DFT results

Compound & Space group & Case & Theory & Remark & Total spin moment m$_{s}$ of the cell [μ_B] & Largest local magnetic moment (spin contribution) [μ_B] \\
\hline
stannite Cu2HgGeS4 & I-42m & Mo substituting for Hg, 1 in 4 & r²SCAN & doubtful: the moment doesn't fit the electron count, so bands are partly filled on this k-mesh & 1.804 & 0.924 \\